DFT results

Ba<sub>3</sub>Ru<sub>2</sub>P<sub>4</sub> [P-1] by r²SCAN → magnetization M 0.00 μB per atom
NdFeTe<sub>3</sub> [P4/nmm] by HSE06+D3 (remark: 4f moments left out) → magnetization M 0.02 μB per atom
SrAg<sub>5</sub>Bi<sub>3</sub> [Cmcm] by r²SCAN → magnetization M 0.00 μB per atom
TaMoO [P2<sub>1</sub>/c] by r²SCAN → magnetization M 0.00 μB per atom
Y<sub>4</sub>GeN<sub>3</sub> [P6<sub>3</sub>/mmc] by r²SCAN → magnetization M 0.00 μB per atom
TaSn [Pmma] by r²SCAN → magnetization M 0.00 μB per atom
Zn3CrN4 [I-42m] by r²SCAN → magnetization M 0.00 μB per atom
Te<sub>2</sub>S [Pm] by r2SCAN+rVV10 → magnetization M 0.00 μB per atom
LaCrMoN<sub>4</sub> [Pnma] by r²SCAN → magnetization M 0.00 μB per atom
RaAg<sub>2</sub>Au<sub>4</sub> [Pmn2<sub>1</sub>] by r²SCAN → magnetization M 0.00 μB per atom
Cu<sub>2</sub>Ga<sub>2</sub>O<sub>5</sub> [Pna2<sub>1</sub>] by r²SCAN → magnetization M 0.00 μB per atom
As<sub>2</sub>TeS<sub>2</sub> [P2<sub>1</sub>/c] by r2SCAN+rVV10 → magnetization M 0.00 μB per atom
CdGa<sub>6</sub>GeAs<sub>8</sub> [Imm2] by r²SCAN → magnetization M 0.00 μB per atom
PaIr<sub>3</sub>B<sub>2</sub> [P6/mmm] by r²SCAN → magnetization M 0.00 μB per atom
Zn<sub>3</sub>CoO<sub>4</sub> [P3m1] by HSE → magnetization M 0.00 μB per atom
BeSi3O [P1] by r²SCAN → magnetization M 0.00 μB per atom
Sr<sub>8</sub>Ni<sub>4</sub>O<sub>15</sub> [Pmmm] by r2SCAN+U (remark: the magnetic order is undecided) → magnetization M 0.07 μB per atom
V<sub>3</sub>Fe<sub>5</sub>Zn<sub>2</sub> [R3m] by r²SCAN → magnetization M 0.00 μB per atom
NiAl<sub>2</sub>TiO<sub>6</sub> [R3] by r2SCAN+U (remark: the magnetic order is undecided) → magnetization M 0.20 μB per atom
InSiPS<sub>2</sub> [P6<sub>3</sub>/mmc] by r2SCAN+rVV10 → magnetization M 0.00 μB per atom
YWSbO7 [P21/c] by r2SCAN+rVV10 → magnetization M 0.00 μB per atom
Ba2SnGeO6 [P21/c] by r²SCAN → magnetization M 0.00 μB per atom
LaAlSi [I41md] by r²SCAN → magnetization M 0.00 μB per atom
YBiSnO<sub>6</sub> [P4<sub>2</sub>nm] by r2SCAN+rVV10 → magnetization M 0.00 μB per atom